Task: estimate the GGA-PBEsol result for trigonal Cd2Hg3ZnTe6 in No. 156 (P3m1 ordered phase, 10% dissimilar pairs).
Answer: energy relative to the P3m1 order with 20% unlike pairs 0.445 meV/atom

Q: What does PET-OMat-S+D3(BJ) (machine-learned potential) give for SnSSe in P3m1 (P3m1 order with 10% unlike pairs)?
A: The energy relative to the P3m1 order with 20% unlike pairs is -1.333 meV/atom.